Formula	Symmetry	System	experiment	Theory	Remark	Result
Mg3Nb6O11	P-3m1	-	-	r²SCAN+rVV10	-	shear modulus 95 GPa; Young's modulus E 246 GPa
niobium ruthenium boride Nb2Ru6B	#225	-	-	r²SCAN+rVV10	-	volume 13.6 Å^3/atom
Tl3GeTe3	#2	-	-	r²SCAN+rVV10	-	formation enthalpy -0.28 eV per atom
barium bismuth oxide Ba3BiO	#221	(211) surface	-	r2SCAN	-	γ_surf 0.35 J/m^2
Al2MgGeN4(230) surface	#31	-	-	r2SCAN	-	γ_surf 2.14 J/m^2
aluminum antimonide AlSb	#216	-	refractive index 3.4 (approximate)	PBEsol	-	PBEsol high-frequency refractive index n∞ 3.60; lowest phonon energy at the wavevector connecting the VBM and CBM 7.6 meV
K2DyCO7P(001) surface	#11	-	-	r2SCAN	4f levels left out	ionization potential 4.20 eV
Cs3Ta(O2)4	I-42m	-	-	Miller's rule for second-harmonic generation (r²SCAN's χ⁽²⁾, scaled to HSE06's gap)	-	effective nonlinear coefficient d_eff at 1064 nm in the optimum phase-matching direction 0.00 pm/V